DFT results

compound	space group	functional	remark	B/G ratio	speed of longitudinal sound waves [km/s]	transverse speed of sound [km/s]	average acoustic velocity [km/s]	Debye characteristic temperature [K]	minimum lattice thermal conductivity [W m-1 K-1]
BaRh2Si9	C2/c	r2SCAN	-	1.51	6.87	4.07	4.51	519	1.2
TiGeO4	P21/c	r2SCAN	-	1.87	8.99	5.02	5.59	776	2.3
RbTlSiSe2S	C2/m	r2SCAN+rVV10	-	2.07	2.53	1.37	1.53	147	0.31
MgInAlO4	P4_122	r2SCAN	-	2.41	7.48	3.87	4.33	583	1.7
YIrAl2	Cmcm	r2SCAN	metallic, and in good metals electrons carry most of the heat	2.06	4.78	2.60	2.90	323	0.78
CdZnTeSe	I212121	r2SCAN+rVV10	-	2.73	3.73	1.85	2.07	203	0.45
Fe2CoPd9	P4/mmm	r2SCAN	metallic, and in good metals electrons carry most of the heat	2.76	5.01	2.47	2.78	340	0.94
YIn	Cmcm	r2SCAN	metallic, and in good metals electrons carry most of the heat	1.82	4.22	2.37	2.64	258	0.54
FeNbO4	Pnc2	r2SCAN+U	-	2.50	7.40	3.78	4.23	567	1.7
YSc3(BO3)4	P-1	r2SCAN	-	2.18	8.61	4.59	5.13	698	2.1
Ba3ZnRuIrO9	P-3m1	r2SCAN	-	2.41	5.01	2.59	2.90	360	0.99
Ca2MgCu3	R-3m	r2SCAN	metallic, and in good metals electrons carry most of the heat	2.18	4.54	2.43	2.71	300	0.73
Ca3Pd2Zn2As4	P-3m1	r2SCAN	metallic, and in good metals electrons carry most of the heat	2.14	4.65	2.50	2.79	300	0.70
Ni4Au2Si7	C2/m	r2SCAN	metallic, and in good metals electrons carry most of the heat	2.29	5.88	3.09	3.45	429	1.2
Sb16S3	R-3m	r2SCAN+rVV10	metallic, and in good metals electrons carry most of the heat	1.56	3.47	2.04	2.26	219	0.45
Sn2IF3	C222_1	r2SCAN	-	1.50	2.24	1.33	1.48	154	0.33